Computed values

* CsTaF6 (space group R-3): r2SCAN+rVV10 magnetization M 0.00 Bohr magnetons per atom
* B2 YZn: r2SCAN meta-GGA magnetization M 0.00 Bohr magnetons per atom
* Be$_2$Ge$_2$AsP$_3$ (space group Pc, #7): r2SCAN meta-GGA magnetization M 0.00 Bohr magnetons per atom
* RuIrSiP (space group Pmn2$_1$, #31): r2SCAN meta-GGA magnetization M 0.00 Bohr magnetons per atom
* Fe$_9$Zn (space group P4/mmm, #123): r2SCAN meta-GGA magnetization M 2.37 Bohr magnetons per atom
* Ba$_2$CdO$_3$ (space group Pnma, #62): r2SCAN+rVV10 magnetization M 0.00 Bohr magnetons per atom
* In$_4$GeS$_4$ (space group Pa$\bar{3}$, #205): r2SCAN meta-GGA magnetization M 0.00 Bohr magnetons per atom
* Nb3Mo3Hg (space group P4/nmm): r2SCAN meta-GGA (remark: the magnetic order is undecided) magnetization M 0.00 Bohr magnetons per atom